## diamond cubic Si (space group Fd-3m), Al on Si's site next to interstitial C, net spin 0 μB at charge +1 and 1 μB at charge 0, in a metastable form at charge +1
HSE06 results
remark: the same atoms are lower as another defect; one charge would lose its carrier to a band; from an extrapolated curve; such barriers missed their lab check, and real ones can be far lower
classical barrier for electron capture at charge state +1 (configuration-coordinate diagram): 2.12 eV

## wurtzite AlN (space group P63mc), Fe on Al's site, net spin 4 μB at charge +1 and 5 μB at charge 0
HSE06 results
remark: such barriers missed their lab check, and real ones can be far lower
E<sub>b</sub>,p (classical, CC diagram, q = 0 before capture): 0.01 eV
Marcus barrier height for hole trapping at the defect with charge 0: 0.01 eV

## 4H-SiC (space group P63mc), Si on C's site next to a vacancy of C, on the hexagonal site of C and the quasi-cubic site of C, net spin 0 μB at charge 0 and 1 μB at charge -1
HISS results
remark: such barriers missed their lab check, and real ones can be far lower
classical barrier for electron capture at charge state 0 (configuration-coordinate diagram): 0.00 eV
Marcus barrier for conduction-band electron capture by the 0 charge state: 0.00 eV

## bixbyite yttria, tin replacing yttrium, Y site type: 6 × O at mean 2.28 Å, spin polarization 0 μB at q = -1 and 1 μB at q = -2
r²SCAN results
remark: one charge is never the lowest (negative U); such barriers missed their lab check, and real ones can be far lower
classical barrier for electron capture at charge state -1 (configuration-coordinate diagram): 0.32 eV

## wurtzite gallium nitride, sulfur–vacancy complex (S<sub>N</sub>–v<sub>Ga</sub>), net magnetization 1 μB (q = -1), 0 μB (q = -2)
HISS results
remark: from an extrapolated curve; such barriers missed their lab check, and real ones can be far lower
E<sub>b</sub>,p (classical, CC diagram, q = -2 before capture): 1.22 eV

## bixbyite indium(III) oxide (space group Ia-3), nitrogen–vacancy complex (N<sub>O</sub>–v<sub>O</sub>), total spin moment of 1 μB in the +2 charge state and 0 μB in the +1 charge state, with a metastable structure in the +2 charge state
HSE06 results
remark: one charge is never the lowest (negative U); such barriers missed their lab check, and real ones can be far lower
classical barrier for electron capture at charge state +2 (configuration-coordinate diagram): 0.08 eV
Marcus barrier for conduction-band electron capture by the +2 charge state: 0.15 eV

## baddeleyite-type hafnia, calcium–fluorine complex (Ca<sub>Hf</sub>–F<sub>i</sub>), total spin moment of 1 μB in the -2 charge state and 0 μB in the -3 charge state, with a metastable structure in the -2 charge state
HISS results
remark: one charge is never the lowest (negative U); such barriers missed their lab check, and real ones can be far lower
classical barrier for electron capture at charge state -2 (configuration-coordinate diagram): 0.76 eV
Marcus barrier for conduction-band electron capture by the -2 charge state: 0.87 eV

## diamond-cubic germanium (space group Fd-3m), sulfur–fluorine complex (S<sub>Ge</sub>–F<sub>i</sub>), net magnetization 1 μB (q = 0), 0 μB (q = -1)
HSE06 results
remark: one charge is never the lowest (negative U); it has rearranged away from the named sites; one vibration describes it poorly; such barriers missed their lab check, and real ones can be far lower
classical barrier for electron capture at charge state 0 (configuration-coordinate diagram): 0.07 eV